Computed values

Be2CuAlS4 (I-42m) | PBEsol | Hill-averaged shear modulus GH: 48.86 GPa | VRH-averaged elastic modulus E: 125.0 GPa | C11: 134.2 GPa | C12: 68.83 GPa | C13: 74.35 GPa
BaNiSn3 (I4mm, #107), (001)-plane biaxial strain: -2% | PBEsol (remark: without LO-TO splitting) | maximum zone-center phonon frequency (no LO-TO splitting): 210 cm-1
CaCuSb (P63/mmc, #194) | AM05 | E_form: -0.64 eV atom⁻¹
YHfRuAg (P4mm) | PBEsol | bulk resistivity × MFP, directional mean: 11.66 10⁻¹⁶ Ω m² | ρλ figure of merit for basal-plane transport: 11.12 10⁻¹⁶ Ω m² | (ρλ)_c: 12.92 10⁻¹⁶ Ω m² | Hill-averaged Poisson ratio: 0.332 | speed of sound (longitudinal, polycrystalline): 4.164 km s⁻¹ | shear sound speed (polycrystalline): 2.087 km s⁻¹
Sr2LuPO6 (Fm-3m, #225) | HSE06 | theoretical lowest direct band-gap energy E_dir: 6.711 eV
CsNaPH (P3m1, #156) | PBEsol+D4 | static εr: 10.2
Pb4Cd2S3Se3 (C2/m) | PBEsol (remark: without LO-TO splitting) | maximum zone-center phonon frequency (no LO-TO splitting): 212 cm-1
TiNiSi (F-43m) | PBEsol | E_form: -0.82 eV atom⁻¹